First-principles data

Task: estimate the hybrid DFT (HSE06) result for the B_{C}–B_{C} complex in beta-silicon carbide (3C polytype, charge -1, spin 1/2, about C2v symmetry, nucleus: Si with 4 C at 1.88 to 1.89 Å, 4.79 Å from the atom with the most spin, mean of 2 alike).
Answer: spin density integrated over the atom's Voronoi cell 0.007 electrons, s-orbital spin population in the atom's PAW sphere 0.001 electrons, local p-channel spin population (PAW-sphere projection) 0.004 electrons and d contribution to the site's PAW-sphere spin magnetisation 0.002 electrons

Task: estimate the PBEsol on HSE06 geometries result for the F_{O}–Y_{Hf} complex in monoclinic hafnium dioxide (charge +1, spin 1/2, on the O site with 3 Hf at a mean 2.08 Å, about C1 symmetry, nucleus: Hf with 7 O at 2.06 to 2.18 Å, 2.13 Å from the atom with the most spin).
Answer: spin density integrated over the atom's Voronoi cell -0.013 electrons

Task: estimate the PBEsol on HSE06 geometries result for the F_{O}–N_{O} complex in HfZrO4 (HZO) (Pc) (polar orthorhombic phase, Hf and Zr in alternate (001) planes, charge +1, spin 1/2, on the O site with 1 Hf and 2 Zr at a mean 2.11 Å and the O site with 2 Hf and 1 Zr at a mean 2.11 Å, about C1 symmetry, nucleus: Hf with 1 N at 2.11 Å and 6 O at 2.12 to 2.23 Å, 2.11 Å from the atom with the most spin) (remark: this charge is never the stable one).
Answer: spin density integrated over the atom's Voronoi cell -0.001 electrons